Calculated properties

At the r²SCAN+rVV10 level, CsMnAs (space group P4/nmm) (for T = 300 K) shows a median group velocity of heat-carrying phonons along the direction of highest thermal conductivity of 1.2 km s⁻¹ and a τ_median of heat carriers along the axis of largest κ of 12 ps.
At the r²SCAN and r²SCAN+rVV10 level, InAlSe3 (space group Cmc21) shows a highest linear electro-optical (Pockels) coefficient of 3.66 pm/V, a largest EO figure of merit n³r of 50.8 pm/V and a largest electro-optic n³r normalised to the permittivity along the field of 3.92 pm/V.
According to r2SCAN, Ba2SrRuO6 (space group I4/m) has a Ba-projected ⟨ω_ph⟩ of 81 cm-1, a Sr-projected ⟨ω_ph⟩ of 168 cm-1, a Ru-projected ⟨ω_ph⟩ of 263 cm-1 and an O-projected ⟨ω_ph⟩ of 350 cm-1.
At the r²SCAN+rVV10 level, In2S5 (space group Cc) (remark: without LO-TO splitting) shows a highest phonon wavenumber at q = 0 (without LO–TO splitting) of 468 cm-1.